Simulation summary

With hybrid DFT (HSE06), we obtain for the (H_i + Mg_Ga) complex in ZB GaAs (charge -1, spin 1/2, about Cs symmetry, nucleus: As with 1 H at 1.71 Å, 3 Ga at 2.45 to 2.57 Å and 1 Mg at 2.58 Å, 1.71 Å from the atom with the most spin) (remark: this charge is never the stable one; not fully relaxed; the isotropic part lacks core polarization; in a test radical the isotropic part was over 25% off the all-electron value) a ⁷⁵As A-tensor principal value closest to zero of 567 MHz, a ⁷⁵As principal hyperfine coupling constant of intermediate magnitude of 618 MHz and a ⁷⁵As principal hyperfine coupling constant of largest magnitude of 677 MHz.